Computed values

According to HSE06-D3(BJ)//r²SCAN+rVV10, the reaction NH3(g) + CH3* → NH2* + CH4(g) (exchange with a surface group; the molecule's H atom bonds to the surface group's C atom, and the rest of the molecule stays on the surface) at a surface In atom on otherwise uncovered (10$\bar{1}$0) surface of InN (a neighbouring N bears H, 1.61 nm² cell) (remark: not checked against measurements; the barrier may be largely the molecule's release from another site) has a ΔE‡ (largest minimum-to-saddle-point energy rise) of 1.62 eV, a saddle-point energy relative to the separated reactants of 0.10 eV and a reverse barrier relative to an intermediate state of 1.29 eV.
At the rev-vdW-DF2 on r²SCAN+rVV10 geometries level, the reaction Se-Se + CH3OH → Se-OCH3 + H-Se of one molecule with one Se-Se bond in vitreous GeSe$_2$ (at one 2.38 Å bond picked for a low transition state, with the attacked Se bonded to 1 Ge and 1 Se, and the leaving Se to 1 Ge and 1 Se at an angle of 96° to the bond) (remark: barely checked against measurements; a learned potential made the glass; probably about 0.2 eV too low, to judge by coupled cluster on molecules; a higher saddle may lie on the way) shows an energy barrier relative to the most stable pre-reaction complex at the bond of 1.84 eV.
According to rev-vdW-DF2//r²SCAN+rVV10, the reaction O-SnI3* + H2O → O-SnI2(OH)* + HI (co-reactant's ligand exchange; following O-H* + SnI4 → O-SnI3* + HI; the grafted Sn is bonded to two O of the surface; one surface proton has also moved) on hydroxylated wurtzite ZnO(0001) surface with a bridging OH density of 5.6 nm⁻² (1.08 nm² cell) (remark: r2SCAN+rVV10 missed its lab check on barriers; other bonds change too; the barrier may be largely the molecule's release from another site; the polar slab has an unscreened field; the saddle may be that of another motion) has an E$_a$ from the adsorbed state of 2.69 eV, a saddle-point energy relative to the separated reactants of 1.48 eV and a reverse activation energy from the adsorbed products of 0.66 eV.
According to HSE06-D3(BJ)//r²SCAN+rVV10, the reaction N-SiH2(NHtBu)* + H → N-SiH2* + tBuNH2 (ligand's removal by a hydrogen atom; following N-H* + SiH2(NHtBu)2 → N-SiH2(NHtBu)* + tBuNH2; the grafted Si is bonded to one NH of the surface) on (0001) face of β-Si$_3$N$_4$ bearing 6.0 NH$_2$ and 6.0 NH per 100 Å² (1.50 nm² cell) (remark: not checked against measurements; the saddle covers only part of the step) has an activation energy E$_a$ measured from the adsorbed state of 0.46 eV, a relative energy of the TS (separated reactants = 0) of 0.46 eV and a reverse activation energy relative to the adsorbed products of 0.32 eV.